First-principles data

1. Ti₅Ge₃ (P6₃/mcm), vanadium substituting for germanium, 1/12 substitution: HSE06 density of states within about 0.4 eV of the Fermi level 0.473 states/eV per atom
2. La₂Pt₃AgGe₄ (P4̄m2): r2SCAN density of states within about 0.4 eV of the Fermi level 0.433 states/eV per atom
3. NbSiSe (P4/nmm), freestanding sheet, 1 layer thick: LDA density of states within about 0.2 eV of the Fermi level 0.417 states/eV per atom
4. MnPtCu₂ (P4/mmm): LDA density of states within about 0.4 eV of the Fermi level 0.516 states/eV per atom, spin polarisation near the Fermi level -42.19 %, largest spin moment on one atom 3.699 μB
5. Fe₃Al₄ (I4/mmm): HISS net moment 0.94 μB/atom
6. Ca₄Ag₂ZnGa (R3̄m), Cd(Ag), 1/8 substitution: r2SCAN substitution energy -0.25 eV
7. Mg₃Nb₆O₁₁ (P3̄m1), Si(O) (next to 1 Mg and 3 Nb), 1/22 substitution: r2SCAN lattice constant a 6.089 Å, lattice constant c 7.603 Å, mean distance from the doped site to its 4 nearest neighbours 2.482 Å, change in volume per atom 3.187 %
8. SrIrZnO5 (C2/c), neutral Zn vacancy, 32-atom cell, from the pure elements: HSE06 (remark: doubtful: it includes the strain energy of another functional's geometry) defect formation energy 5.29 eV
9. HfSi₂O₆ (C2/c), neutral Si(Hf), 36-atom simulation cell: DSH+SOC computed widest gap near the Fermi level 9.086 eV, computed gap between filled and empty levels 9.086 eV
10. Y₂AgGa₉ (P4/mmm), neutral Hᵢ, supercell size: 24 atoms, reference: pure elements: BEEF-vdW (remark: doubtful: it includes the strain energy of another functional's geometry) defect formation energy 0.82 eV
11. CrCuAl₂ (P4/mmm): PBEsol (remark: doubtful: it relaxed to a cell whose proportions differ from the given one's by over 8%) density of states within about 0.4 eV of the Fermi level 0.543 states/eV per atom, spin polarisation near the Fermi level 6.73 %, largest spin moment on one atom 1.271 μB
12. TiPd₇ (I4/mmm): MEAM (force field) lowest optical phonon at the zone centre (negative if imaginary) 95.06 cm⁻¹
13. TiMo7 (R-3m): r2SCAN density of states within about 0.4 eV of the Fermi level 0.507 states/eV per atom
14. K₂CuP (Cmcm), neutral V(P), 32-atom simulation cell: HSE06 computed widest gap near the Fermi level 0.846 eV, computed gap between filled and empty levels 0.187 eV, net spin moment of the cell 1 μB, largest spin moment on one atom 0.041 μB
15. W3B2 (P4/mbm), neutral W vacancy (6-fold site), 30-atom cell: PBEsol density of states within about 0.4 eV of the Fermi level 0.418 states/eV per atom
16. FeBi2F8 (C2/m), (001) surface, 8.8 Å film: HSE06 surface energy 0.24 J/m2
17. Zr4InTe8 (R-3m), neutral Te interstitial, 26-atom cell, from the pure elements: PET-OMAD-S (machine-learned potential) defect formation energy 1.07 eV
18. CoNi₃ (Imm2): r2SCAN volume 10.6 Å³/atom
19. InGaSe2 (Pmm2), sheet, 1 layer: r2SCAN computed band gap 2.07 eV
20. MgY₈S₄(1 0 1) surface (I4/m), t_film = 3.7 Å: SOGGA density of states within about 0.2 eV of the Fermi level 1.486 states/eV per atom
21. LiAg₃Ru₂O₆ (C2/m): BEEF-vdW density of states within about 0.4 eV of the Fermi level 0.359 states/eV per atom, spin polarisation near the Fermi level -70.41 %, largest spin moment on one atom 1.471 μB
22. HfSn₄S₉Se, freestanding sheet: r2SCAN ionization energy 6.52 eV
23. SrMgZn (P-6m2), (11-20) surface, 9.6 Å film: PBEsol surface energy 0.70 J/m2
24. In₄Al₃GaS₆Se₂, freestanding sheet: PBEsol+D3 (remark: doubtful) electron affinity 4.17 eV
25. ZnInPS (R3m), (11-20) surface, 8.0 Å film: LDA ionization energy 5.75 eV
26. Hg₃Mg₆Se₄S₂Te₃ (Cm): PBEsol volume 28.1 Å³/atom
27. In₂PBi(1 1 0) surface (I4̄2d), t_film = 6.7 Å: LDA ionization energy 4.76 eV
28. SrLaAuGe (F4̄3m), neutral Nᵢ, 32-atom simulation cell: r2SCAN largest shift of a host atom 0.443 Å
29. Pd₈Ag(1 0 0) surface (I4/mmm), t_film = 8.3 Å: r2SCAN density of states within about 0.2 eV of the Fermi level 1.759 states/eV per atom
30. Y₃Ru₃Ga₈ (C2/m), neutral Ga(Ru) (6-fold site), 28-atom simulation cell: r2SCAN+SOC density of states within about 0.4 eV of the Fermi level 0.465 states/eV per atom
31. TiAu₂Al, (110) thin film, ca. 9 Å thick, outermost aluminum exchanged for indium: r2SCAN (remark: doubtful) work function 4.41 eV
32. La₄Ti₃O₁₂ (R3̄), K(La) (6-fold site), 1/8 substitution: r2SCAN (remark: doubtful: a label or description may not fit the structure that was computed) mean distance from the doped site to its 6 nearest neighbours 2.760 Å